formula; case; method; remark; result
amorphous indium gallium zinc oxide with an atomic ratio of In:Ga:Zn = 2:3:1; "Ga atom (bonded to 4 O; 2.75 Å from the defect) at an O vacancy (charge +2; the missing O was bonded to 2 In, 1 Ga and 1 Zn; nearest metals In at 2.3 Å, In at 2.6 Å, Zn at 2.7 Å, Ga at 2.7 Å and In at 3.4 Å)"; HSE06 on r²SCAN geometries; "such values missed their lab check; a learned potential made the glass"; C_Q (e²qQ/h) of ⁷¹Ga 25.1 MHz
non-crystalline Ga-Zn oxide of metal composition Ga:Zn = 2:1; "Ga atom (bonded to 4 O; 3.77 Å from the defect) at an O vacancy (charge +2; the missing O was bonded to 3 Ga; nearest metals Ga at 1.9 Å, Ga at 1.9 Å, Ga at 2.1 Å, Ga at 3.2 Å and Zn at 3.5 Å)"; r2SCAN; "such values missed their lab check; a learned potential made the glass; includes a lasting rearrangement of the glass"; "C_Q (e²qQ/h) of ⁷¹Ga -10.7 MHz; η_Q 0.24"
amorphous indium gallium zinc oxide with an atomic ratio of In:Ga:Zn = 1:4:1; "Ga atom (bonded to 4 O; 2.30 Å from the defect) at an O vacancy with one H 3.1 Å away (charge -1; as H on metal; the missing O was bonded to 3 Ga; the metals nearest to the vacant site are Ga at 1.6 Å, Ga at 2.3 Å, Ga at 2.6 Å, Ga at 3.0 Å and Zn at 3.2 Å)"; HSE06 on r²SCAN geometries; "such values missed their lab check; a learned potential made the glass; it may ionize in a larger cell; metals trap two of the electrons, and in HSE06 such forms are almost never as stable as charge +1; includes a lasting rearrangement of the glass"; C_Q (e²qQ/h) of ⁷¹Ga -15.1 MHz
amorphous Ga2O3; "Ga atom (bonded to 5 O; 3.88 Å from the defect) at an O vacancy holding two H (charge +2; as one H on metal and a hydroxyl; the missing O was bonded to 3 Ga; nearest metals Ga at 1.8 Å, Ga at 1.8 Å, Ga at 2.3 Å, Ga at 2.9 Å and Ga at 3.3 Å)"; LAK on r²SCAN geometries; "such values missed their lab check; a learned potential made the glass"; C_Q (e²qQ/h) of ⁷¹Ga -31.2 MHz
non-crystalline Ga-Zn oxide of metal composition Ga:Zn = 1:1; "Ga atom (neighbours O at 1.83, 1.87, 1.88 and 2.03 Å; nearest metal Zn at 2.89 Å; 2.4 Å from the defect) at interstitial H (charge +1; as a hydroxyl; nearest metals Ga at 2.4 Å, Ga at 2.4 Å, Zn at 2.5 Å, Zn at 2.6 Å and Zn at 2.9 Å)"; r2SCAN; "such values missed their lab check; a learned potential made the glass"; "C_Q (e²qQ/h) of ⁷¹Ga 28.0 MHz; η_Q 0.88"
non-crystalline In-Ga oxide of metal composition In:Ga = 1:5; "Ga atom (bonded to 4 O; 3.67 Å from the defect) at an O vacancy (charge 0; the missing O was bonded to 1 In and 2 Ga; nearest metals In at 1.4 Å, Ga at 1.5 Å, Ga at 2.5 Å, In at 3.4 Å and Ga at 3.6 Å)"; HSE06 on r²SCAN geometries; "such values missed their lab check; a learned potential made the glass"; C_Q (e²qQ/h) of ⁷¹Ga -18.3 MHz
amorphous In-Ga-Zn oxide (In:Ga:Zn = 1:3:2); "Ga atom (bonded to 4 O; 3.69 Å from the defect) at interstitial H (charge -1; as H on metal; nearest metals Ga at 1.6 Å, Zn at 1.8 Å, Ga at 3.1 Å, In at 3.2 Å and Ga at 3.3 Å)"; LAK on r²SCAN geometries; "such values missed their lab check; a learned potential made the glass; usually not the lowest form at this charge"; C_Q (e²qQ/h) of ⁷¹Ga 14.6 MHz
non-crystalline In-Ga oxide of metal composition In:Ga = 1:2; "Ga atom (bonded to 4 O; 2.68 Å from the defect) at an O vacancy holding one H (charge -1; as H on metal; the missing O was bonded to 2 In and 1 Ga; nearest metals In at 1.6 Å, Ga at 1.8 Å, In at 2.5 Å, Ga at 3.1 Å and Ga at 3.3 Å)"; HSE06 on r²SCAN geometries; "such values missed their lab check; a learned potential made the glass; metals trap two of the electrons, and in HSE06 such forms are almost never as stable as charge +1"; C_Q (e²qQ/h) of ⁷¹Ga -15.2 MHz
amorphous Ga-Zn oxide (Ga:Zn = 5:1); "Ga atom (neighbours O at 1.82, 1.86, 1.88 and 1.92 Å; nearest metal Zn at 2.94 Å; 3.13 Å from the defect) at interstitial H (charge +1; as a hydroxyl; nearest metals Ga at 2.4 Å, Zn at 2.6 Å, Ga at 2.6 Å, Zn at 3.1 Å and Ga at 3.1 Å)"; r2SCAN; "such values missed their lab check; a learned potential made the glass; includes a lasting rearrangement of the glass"; "C_Q (e²qQ/h) of ⁷¹Ga -13.7 MHz; η_Q 0.81"
amorphous indium gallium zinc oxide with an atomic ratio of In:Ga:Zn = 3:2:1; "Ga atom (bonded to 6 O; 3.80 Å from the defect) at an O vacancy (charge 0; the missing O was bonded to 2 In, 1 Ga and 1 Zn; nearest metals In at 1.7 Å, Ga at 1.8 Å, Zn at 2.2 Å, In at 2.4 Å and In at 3.4 Å)"; HSE06 on r²SCAN geometries; "such values missed their lab check; a learned potential made the glass"; C_Q (e²qQ/h) of ⁷¹Ga 15.1 MHz
amorphous In-Ga-Zn oxide (In:Ga:Zn = 2:1:2); "Ga atom (bonded to 5 O; to 4 O without the defect; 2.69 Å from the defect) at an O vacancy (charge 0; the missing O was bonded to 2 Ga and 1 Zn; nearest metals Ga at 1.3 Å, Zn at 1.9 Å, Ga at 2.7 Å, Zn at 2.8 Å and In at 3.4 Å)"; HSE06 on r²SCAN geometries; "such values missed their lab check; a learned potential made the glass; includes a lasting rearrangement of the glass"; C_Q (e²qQ/h) of ⁷¹Ga -25.3 MHz
non-crystalline In-Ga oxide of metal composition In:Ga = 1:1; Ga atom (bonded to 4 O at 1.85 to 1.89 Å) (the lower in coupling of 2 such), quenched, defect-free, sample ID 5; LAK on r²SCAN geometries; "such values missed their lab check; a learned potential made the glass"; C_Q (e²qQ/h) of ⁷¹Ga -9.7 MHz